surface reaction MoO(NH)(OH)Cl(ads) → Mo(NH)(OH)Cl(ads) + O(ads) on the Mo/N-terminated (001) plane of β-Mo2N by harmonic transition-state theory on optB88-vdW//rev-vdW-DF2 (remark: the same calculation in rev-vdW-DF2 missed its lab check on barriers; the program warned about an electronic state) → log10 of the forward rate coefficient in s⁻¹ at 200 °C -2.4, log10 of the forward rate coefficient in s⁻¹ at 300 °C 0.5, log10 of the forward rate coefficient in s⁻¹ at 400 °C 2.5, log10(k_rev/s⁻¹) at 300 °C, per site at unit coverages 7.6
the reaction CNH* → CN* + H* on Si-terminated C49-TiSi2(021) (axes a < c < b) by harmonic transition-state theory on RPBE//rev-vdW-DF2 → log10 of the forward rate coefficient in s⁻¹ at 200 °C 6.4, log10 of the forward rate coefficient in s⁻¹ at 300 °C 7.7, log10 of the forward rate coefficient in s⁻¹ at 400 °C 8.7, log10(k_rev/s⁻¹) at 300 °C, per site at unit coverages 6.3
reaction CN* → C* + N* on N/Ti-terminated TiN(100) by harmonic transition-state theory on optB88-vdW//rev-vdW-DF2 (remark: the same calculation in rev-vdW-DF2 missed its lab check on barriers; a much lower path may exist) → log10 of the forward rate coefficient in s⁻¹ at 200 °C -25.3, log10 of the forward rate coefficient in s⁻¹ at 300 °C -18.7, log10 of the forward rate coefficient in s⁻¹ at 400 °C -14.2, log10(k_rev/s⁻¹) at 300 °C, per site at unit coverages 6.8
the reaction SiC* → C* + Si* on Si-terminated NiSi2(111) by harmonic transition-state theory on optB88-vdW//rev-vdW-DF2 (remark: the same calculation in rev-vdW-DF2 missed its lab check on barriers; the surface itself rearranges) → log10 of the forward rate coefficient in s⁻¹ at 200 °C 3.0, log10 of the forward rate coefficient in s⁻¹ at 300 °C 4.7, log10 of the forward rate coefficient in s⁻¹ at 400 °C 5.9, log10(k_rev/s⁻¹) at 300 °C, per site at unit coverages 5.8
H-transfer step from adsorbed CHCHCHCHCH to the Ru(0001) surface, CHCHCHCHCH* → CHCHCHCHC* + H* by harmonic transition-state theory on rev-vdW-DF2 (remark: this method missed its lab check on barriers) → log10 of the forward rate coefficient in s⁻¹ at 200 °C 12.3, log10 of the forward rate coefficient in s⁻¹ at 300 °C 12.5, log10 of the forward rate coefficient in s⁻¹ at 400 °C 12.6, log10(k_rev/s⁻¹) at 300 °C, per site at unit coverages 7.7
cyclo[C(CH3)CH2CH2CH2CHCH]* → cyclo[C(CH3)CH2CH2CHCHCH]* + H* on Mo(110) by harmonic transition-state theory on rev-vdW-DF2 (remark: this method missed its lab check on barriers) → log10 of the forward rate coefficient in s⁻¹ at 200 °C 11.9, log10 of the forward rate coefficient in s⁻¹ at 300 °C 12.1, log10 of the forward rate coefficient in s⁻¹ at 400 °C 12.3, log10(k_rev/s⁻¹) at 300 °C, per site at unit coverages 5.5
elementary step SiH3SiH2SiH2* → SiH3SiH2* + SiH2* on Si-terminated IrSi(011) (b < a < c setting) by harmonic transition-state theory on rev-vdW-DF2 (remark: this method missed its lab check on barriers; an adsorbate has partly split; a lower path, on which other bonds change too, may exist) → log10 of the forward rate coefficient in s⁻¹ at 200 °C 5.5, log10 of the forward rate coefficient in s⁻¹ at 300 °C 6.9, log10 of the forward rate coefficient in s⁻¹ at 400 °C 7.9, log10(k_rev/s⁻¹) at 300 °C, per site at unit coverages -2.6
reaction Ti(CH3CH(CH2)CH3)CpCl2* + H* → TiCpCl2* + CH3CH(CH3)CH3* on Al-terminated γ-TiAl(110) by harmonic transition-state theory on optB88-vdW//rev-vdW-DF2 (remark: the same calculation in rev-vdW-DF2 missed its lab check on barriers; the barrier may be far too high, as the path may not begin at the reactant's lowest pose) → lg(kf/s⁻¹) at 200 °C, site-normalised, unit coverages -1.2, lg(kf/s⁻¹) at 300 °C, site-normalised, unit coverages 1.4, lg(kf/s⁻¹) at 400 °C, site-normalised, unit coverages 3.2, log10(k_rev/s⁻¹) at 300 °C, per site at unit coverages -6.7
decomposition of the NO adsorbate to N and O adatoms on tungsten (110) by harmonic transition-state theory on RPBE//rev-vdW-DF2 (remark: the saddle has no imaginary mode on a rigid slab; the saddle is mainly another motion than the bond's breaking) → log10 of the forward rate coefficient in s⁻¹ at 200 °C 12.5, log10 of the forward rate coefficient in s⁻¹ at 300 °C 12.5, log10 of the forward rate coefficient in s⁻¹ at 400 °C 12.6, log10(k_rev/s⁻¹) at 300 °C, per site at unit coverages -16.0
loss of one H atom from adsorbed AlH3 to the Al/Sc-terminated Al3Sc(111) surface, leaving AlH2* and H* by harmonic transition-state theory on rev-vdW-DF2 (remark: this method missed its lab check on barriers) → log10 of the forward rate coefficient in s⁻¹ at 200 °C 13.0, log10 of the forward rate coefficient in s⁻¹ at 300 °C 13.0, log10 of the forward rate coefficient in s⁻¹ at 400 °C 13.0, log10(k_rev/s⁻¹) at 300 °C, per site at unit coverages 10.0, log10 of the reaction probability per gas-surface collision at 300 °C 0.0
CH2OH* → HCHO* + H* on the Al-terminated Al3Ti(110) surface by harmonic transition-state theory on optB88-vdW//rev-vdW-DF2 (remark: the same calculation in rev-vdW-DF2 missed its lab check on barriers) → log10 of the forward rate coefficient in s⁻¹ at 200 °C 7.7, log10 of the forward rate coefficient in s⁻¹ at 300 °C 8.5, log10 of the forward rate coefficient in s⁻¹ at 400 °C 9.1, log10(k_rev/s⁻¹) at 300 °C, per site at unit coverages 4.1
Rh(CH2CHCCH2)_ads → Rh_ads + CH2CHCCH2_ads on rhodium (211) by harmonic transition-state theory on RPBE//rev-vdW-DF2 → log10 of the forward rate coefficient in s⁻¹ at 200 °C 5.5, log10 of the forward rate coefficient in s⁻¹ at 300 °C 6.7, log10 of the forward rate coefficient in s⁻¹ at 400 °C 7.6, log10(k_rev/s⁻¹) at 300 °C, per site at unit coverages 12.1
Al(CH3)I* → Al(CH3)* + I* on the Al-terminated Al3Ta(110) surface by harmonic transition-state theory on optB88-vdW//rev-vdW-DF2 (remark: the same calculation in rev-vdW-DF2 missed its lab check on barriers; the saddle has no imaginary mode on a rigid slab) → log10 of the forward rate coefficient in s⁻¹ at 200 °C 9.3, log10 of the forward rate coefficient in s⁻¹ at 300 °C 9.8, log10 of the forward rate coefficient in s⁻¹ at 400 °C 10.2, log10(k_rev/s⁻¹) at 300 °C, per site at unit coverages 12.1
CHNH* → HCN* + H* on the Si-terminated Mo5Si3(110) surface by harmonic transition-state theory on optB88-vdW//rev-vdW-DF2 (remark: the same calculation in rev-vdW-DF2 missed its lab check on barriers) → log10 of the forward rate coefficient in s⁻¹ at 200 °C 1.2, log10 of the forward rate coefficient in s⁻¹ at 300 °C 3.4, log10 of the forward rate coefficient in s⁻¹ at 400 °C 4.9, log10(k_rev/s⁻¹) at 300 °C, per site at unit coverages 2.9
reaction AlH3(N(CH3)3)* → AlH2(N(CH3)3)* + H* on Al/Ni-terminated NiAl(110) precovered with 4.3 CO per nm², 0.94 nm² cell by harmonic transition-state theory on r2SCAN+rVV10//rev-vdW-DF2 (remark: the same calculation in rev-vdW-DF2 missed its lab check on clean surfaces' barriers; may be too fast, as any rise to the separated fragments isn't counted) → log10 of the forward rate coefficient in s⁻¹ at 200 °C 12.9, log10 of the forward rate coefficient in s⁻¹ at 300 °C 12.9, log10 of the forward rate coefficient in s⁻¹ at 400 °C 12.9, log10(sr) at 300 °C, with sr the reactive sticking coefficient without blocking by the layer 0.0
scission of SiICH2CHCH2* into SiCH2CHCH2* and I* on the (100) face of the δ phase of Ni2Si terminated by Ni (axes b < a < c) by harmonic transition-state theory on r2SCAN+rVV10//rev-vdW-DF2 (remark: the same calculation in rev-vdW-DF2 missed its lab check on barriers) → log10 of the forward rate coefficient in s⁻¹ at 200 °C 11.4, log10 of the forward rate coefficient in s⁻¹ at 300 °C 11.6, log10 of the forward rate coefficient in s⁻¹ at 400 °C 11.7, log10(k_rev/s⁻¹) at 300 °C, per site at unit coverages 5.7
reaction Al(CH3CH(CH2)CH3)I* → AlI* + CH3CH(CH2)CH3* on Al-terminated θ-CuAl2(001) by harmonic transition-state theory on optB88-vdW//rev-vdW-DF2 (remark: the same calculation in rev-vdW-DF2 missed its lab check on barriers) → log10 of the forward rate coefficient in s⁻¹ at 200 °C 6.3, log10 of the forward rate coefficient in s⁻¹ at 300 °C 7.4, log10 of the forward rate coefficient in s⁻¹ at 400 °C 8.1, log10(k_rev/s⁻¹) at 300 °C, per site at unit coverages 9.7
reaction cyclo[CH2CH2CH2CHCH]* → cyclo[CH2CH2CHCHCH]* + H* on N-terminated ε-TaN(10-11) by harmonic transition-state theory on optB88-vdW//rev-vdW-DF2 (remark: the same calculation in rev-vdW-DF2 missed its lab check on barriers) → log10 of the forward rate coefficient in s⁻¹ at 200 °C 7.1, log10 of the forward rate coefficient in s⁻¹ at 300 °C 8.1, log10 of the forward rate coefficient in s⁻¹ at 400 °C 8.9, log10(k_rev/s⁻¹) at 300 °C, per site at unit coverages 2.3, log10 of the reaction probability per gas-surface collision at 300 °C 0.0
the reaction Al(CH3)3* → Al(CH3)2* + CH3* on Al-terminated RuAl(100) precovered with 1.9 tmm per nm², 1.07 nm² cell, tmm: trimethylenemethane by harmonic transition-state theory on r2SCAN+rVV10//rev-vdW-DF2 (remark: the same calculation in rev-vdW-DF2 missed its lab check on clean surfaces' barriers; may be too fast, as any rise to the separated fragments isn't counted) → log10 of the forward rate coefficient in s⁻¹ at 200 °C -0.1, log10 of the forward rate coefficient in s⁻¹ at 300 °C 2.1, log10 of the forward rate coefficient in s⁻¹ at 400 °C 3.7, log10(sr) at 300 °C, with sr the reactive sticking coefficient without blocking by the layer -2.2
the reaction CH2NH2* → CH2* + NH2* on Si-terminated ZrSi2(021) (axes c < a < b) by harmonic transition-state theory on r2SCAN+rVV10//rev-vdW-DF2 (remark: the same calculation in rev-vdW-DF2 missed its lab check on barriers) → log10 of the forward rate coefficient in s⁻¹ at 200 °C -4.2, log10 of the forward rate coefficient in s⁻¹ at 300 °C -1.1, log10 of the forward rate coefficient in s⁻¹ at 400 °C 1.0, log10(k_rev/s⁻¹) at 300 °C, per site at unit coverages -10.7
*Co(PF3) → *Co + *PF3 on CoSi(100), Co/Si-terminated by harmonic transition-state theory on optB88-vdW//rev-vdW-DF2 (remark: the same calculation in rev-vdW-DF2 missed its lab check on barriers) → log10 of the forward rate coefficient in s⁻¹ at 200 °C 8.4, log10 of the forward rate coefficient in s⁻¹ at 300 °C 9.1, log10 of the forward rate coefficient in s⁻¹ at 400 °C 9.7, log10(k_rev/s⁻¹) at 300 °C, per site at unit coverages 9.1
the reaction AlClI3* → AlClI2* + I* on Al/Ir-terminated IrAl(110) by harmonic transition-state theory on RPBE//rev-vdW-DF2 (remark: a bond is so stretched that an adsorbate may be little more than its pieces; the saddle has no imaginary mode on a rigid slab; further bonds break past the saddle) → log10 of the forward rate coefficient in s⁻¹ at 200 °C 12.0, log10 of the forward rate coefficient in s⁻¹ at 300 °C 12.0, log10 of the forward rate coefficient in s⁻¹ at 400 °C 12.0
step Zn(acac)_ad → Zn_ad + acac_ad on the Co(0001) slab, acac: acetylacetonate by harmonic transition-state theory on optB88-vdW//rev-vdW-DF2 (remark: the same calculation in rev-vdW-DF2 missed its lab check on barriers; the saddle is mainly another motion than the bond's breaking) → log10 of the forward rate coefficient in s⁻¹ at 200 °C 7.3, log10 of the forward rate coefficient in s⁻¹ at 300 °C 8.1, log10 of the forward rate coefficient in s⁻¹ at 400 °C 8.6, log10(k_rev/s⁻¹) at 300 °C, per site at unit coverages 9.0
SiClF(ads) → SiCl(ads) + F(ads) on NiSi(010) (Ni/Si termination, b < a < c) by harmonic transition-state theory on RPBE//rev-vdW-DF2 → log10 of the forward rate coefficient in s⁻¹ at 200 °C 9.1, log10 of the forward rate coefficient in s⁻¹ at 300 °C 9.7, log10 of the forward rate coefficient in s⁻¹ at 400 °C 10.1, log10(k_rev/s⁻¹) at 300 °C, per site at unit coverages 5.6
reaction Hf(N(CH3)2)(Cp)* → Hf(Cp)* + N(CH3)2* on Si-terminated HfSi(210) (axes b < c < a) by harmonic transition-state theory on rev-vdW-DF2 (remark: this method missed its lab check on barriers) → log10 of the forward rate coefficient in s⁻¹ at 200 °C -4.0, log10 of the forward rate coefficient in s⁻¹ at 300 °C -1.0, log10 of the forward rate coefficient in s⁻¹ at 400 °C 1.2, log10(k_rev/s⁻¹) at 300 °C, per site at unit coverages 6.5
the reaction NH2NH* → NH2N* + H* on Ni(111) by harmonic transition-state theory on RPBE//rev-vdW-DF2 → log10 of the forward rate coefficient in s⁻¹ at 200 °C 4.8, log10 of the forward rate coefficient in s⁻¹ at 300 °C 6.5, log10 of the forward rate coefficient in s⁻¹ at 400 °C 7.7, log10(k_rev/s⁻¹) at 300 °C, per site at unit coverages 2.3
H loss from SiH2Cl2* to give SiHCl2* and H* on the Si-terminated (210) facet of TiSi (axis convention b < c < a) by harmonic transition-state theory on rev-vdW-DF2 (remark: this method missed its lab check on barriers; it probably has a faster way to split) → log10 of the forward rate coefficient in s⁻¹ at 200 °C 13.0, log10 of the forward rate coefficient in s⁻¹ at 300 °C 13.1, log10 of the forward rate coefficient in s⁻¹ at 400 °C 13.1, log10(k_rev/s⁻¹) at 300 °C, per site at unit coverages 11.2, log10 of the reaction probability per gas-surface collision at 300 °C 0.0
reaction tmeda* → CH3N(CH3)CH2CHN(CH3)CH3* + H* on Si-terminated CoSi2(111), tmeda: tetramethylethylenediamine by harmonic transition-state theory on r2SCAN+rVV10//rev-vdW-DF2 (remark: the same calculation in rev-vdW-DF2 missed its lab check on barriers) → log10 of the forward rate coefficient in s⁻¹ at 200 °C 3.3, log10 of the forward rate coefficient in s⁻¹ at 300 °C 5.0, log10 of the forward rate coefficient in s⁻¹ at 400 °C 6.2, log10(k_rev/s⁻¹) at 300 °C, per site at unit coverages 2.6, log10 of the reaction probability per gas-surface collision at 300 °C 0.0
the reaction N2H4* + F* → NH2NH* + HF* on Ir(111) precovered with 11.6 F per nm², 1.03 nm² cell by harmonic transition-state theory on r2SCAN+rVV10//rev-vdW-DF2 (remark: the same calculation in rev-vdW-DF2 missed its lab check on clean surfaces' barriers; a lower minimum lies just before the saddle; may be too fast, as any rise to the separated fragments isn't counted) → lg(kf/s⁻¹) at 200 °C, site-normalised, unit coverages 7.1, lg(kf/s⁻¹) at 300 °C, site-normalised, unit coverages 8.2, lg(kf/s⁻¹) at 400 °C, site-normalised, unit coverages 8.9
MoSi2(10-11) surface reaction CH3NH2* → CH3NH* + H* (hexagonal crystal structure, Si-terminated slab) by harmonic transition-state theory on r2SCAN+rVV10//rev-vdW-DF2 (remark: the same calculation in rev-vdW-DF2 missed its lab check on barriers) → log10 of the forward rate coefficient in s⁻¹ at 200 °C 4.6, log10 of the forward rate coefficient in s⁻¹ at 300 °C 6.1, log10 of the forward rate coefficient in s⁻¹ at 400 °C 7.1, log10(k_rev/s⁻¹) at 300 °C, per site at unit coverages -0.2, log10 of the reaction probability per gas-surface collision at 300 °C 0.0
the reaction TaBr2* + H* → TaBr* + HBr* on Si-terminated TaSi2(10-12) by harmonic transition-state theory on RPBE//rev-vdW-DF2 → lg(kf/s⁻¹) at 200 °C, site-normalised, unit coverages -0.7, lg(kf/s⁻¹) at 300 °C, site-normalised, unit coverages 1.7, lg(kf/s⁻¹) at 400 °C, site-normalised, unit coverages 3.4, log10(k_rev/s⁻¹) at 300 °C, per site at unit coverages 10.4
CH3CH2CH2CH2* → CH3CH2CH2CH* + H* on the Si-terminated NbSi2(10-12) surface by harmonic transition-state theory on optB88-vdW//rev-vdW-DF2 (remark: the same calculation in rev-vdW-DF2 missed its lab check on barriers; the barrier may be too low, as DFT didn't follow the whole path) → log10 of the forward rate coefficient in s⁻¹ at 200 °C 4.5, log10 of the forward rate coefficient in s⁻¹ at 300 °C 6.0, log10 of the forward rate coefficient in s⁻¹ at 400 °C 7.1, log10(k_rev/s⁻¹) at 300 °C, per site at unit coverages 6.1